First-principles data

compound  space group  method  Debye temperature from elastic constants [K]
orthorhombic LuWN3  Ama2  DFT (PBEsol)  367.5